{"formula": "HfNiGa2", "sg": "Cmcm", "xc": "DFT (PBEsol)", "bulk modulus [GPa]": 152}
{"formula": "HfTi3C2N2", "sg": "R-3m", "xc": "DFT (r2SCAN)", "bulk modulus [GPa]": 269}
{"formula": "TiGaCl6", "sg": "R-3", "xc": "hybrid DFT (HSE06)", "bulk modulus [GPa]": 26}
{"formula": "Hf2Co2Au", "sg": "P4/mbm", "xc": "DFT (PBEsol)", "bulk modulus [GPa]": 180}
{"formula": "C10H6N2O2", "sg": "P-1", "xc": "r2SCAN+D3(BJ)", "bulk modulus [GPa]": 12}
{"formula": "Ir2CoCuAl2", "sg": "P4mm", "xc": "PET-OMat-S (machine-learned potential)", "bulk modulus [GPa]": 203}
{"formula": "GdPdSn", "sg": "P-62m", "case": "on the lattice of GdPdAl", "xc": "MACE-MPA-0 (machine-learned potential)", "bulk modulus [GPa]": 132}
{"formula": "CrPd2Ag", "sg": "P4/mmm", "xc": "PET-OMat-S (machine-learned potential)", "bulk modulus [GPa]": 125}
{"formula": "Pb4CdSe5", "sg": "I4/mmm", "xc": "GFN1-xTB (tight binding)", "bulk modulus [GPa]": 72}
{"formula": "TiNbRh6Ga4", "sg": "Cmmm", "xc": "PET-MAD-S 1.6 (machine-learned potential)", "bulk modulus [GPa]": 187}
{"formula": "CsYbBr3", "sg": "Pm-3m", "xc": "WC", "bulk modulus [GPa]": 26}
{"formula": "MnPtSn", "sg": "F-43m", "case": "on the lattice of UPtSn", "xc": "MACE-MPA-0 (machine-learned potential)", "bulk modulus [GPa]": 35}
{"formula": "ZrRuFeSn", "sg": "P-43m", "xc": "DFT (PBEsol)", "bulk modulus [GPa]": 200}
{"formula": "OsPt6Ni", "sg": "P4/mmm", "xc": "PET-OMat-S (machine-learned potential)", "bulk modulus [GPa]": 246}
{"formula": "Na2AgCuTe2", "sg": "P-6m2", "xc": "SevenNet-0 (machine-learned potential)", "bulk modulus [GPa]": 33}
{"formula": "PdCu", "sg": "Pmmn", "xc": "EAM (force field)", "bulk modulus [GPa]": 154}
{"formula": "calcium chloride", "sg": "Pnma", "xc": "hybrid DFT (HSE06)", "bulk modulus [GPa]": 13}
{"formula": "PbMn2S6", "sg": "P-31m", "xc": "SevenNet-l3i5 (machine-learned potential)", "remark": "not the ground state; doubtful: it relaxed to a cell whose proportions differ from the given one's by over 8%", "bulk modulus [GPa]": 47}
{"formula": "AuCu2InSn4", "sg": "P-3m1", "xc": "MACE-MPA-0 (machine-learned potential)", "bulk modulus [GPa]": 57}
{"formula": "Pd5Cu3", "sg": "I4mm", "xc": "PET-MAD-S 1.6 (machine-learned potential)", "bulk modulus [GPa]": 158}
{"formula": "Mg6S2Se3Te", "sg": "Pm", "xc": "PET-MAD-S 1.6 (machine-learned potential)", "bulk modulus [GPa]": 48}
{"formula": "B2PN", "sg": "I-42d", "xc": "PET-MAD-S 1.6 (machine-learned potential)", "bulk modulus [GPa]": 238}
{"formula": "Ca2MgPd4Ga3", "sg": "P-4m2", "xc": "PET-OMat-S (machine-learned potential)", "bulk modulus [GPa]": 72}
{"formula": "Tm3PbGe", "sg": "Pm-3m", "xc": "PET-OMat-S (machine-learned potential)", "bulk modulus [GPa]": 54}
{"formula": "La2SnO2", "sg": "I4/mmm", "xc": "MACE-MPA-0 (machine-learned potential)", "bulk modulus [GPa]": 68}
{"formula": "MgHgPb2P4", "sg": "I-4", "case": "on the lattice of MgHgSn2P4", "xc": "DFT (PBEsol)", "bulk modulus [GPa]": 71}
{"formula": "Na3CaYTe4", "sg": "P-43m", "xc": "DFT (PBEsol)", "bulk modulus [GPa]": 28}
{"formula": "Nb4W2PtCu", "sg": "R-3m", "xc": "DFT (r2SCAN)", "bulk modulus [GPa]": 221}
{"formula": "Re5Ga", "sg": "Cmmm", "xc": "DFT (PBEsol)", "bulk modulus [GPa]": 322}
{"formula": "Hg2Zn2S3Se", "sg": "R3m", "xc": "PET-MAD-S 1.6+D3(BJ) (machine-learned potential)", "bulk modulus [GPa]": 63}
{"formula": "Pd3Ag", "sg": "Cmmm", "xc": "CHGNet 0.3.0 (machine-learned potential)", "bulk modulus [GPa]": 134}
{"formula": "InAl2Ga2Sb3As2", "sg": "Cm", "xc": "SevenNet-l3i5 (machine-learned potential)", "bulk modulus [GPa]": 48}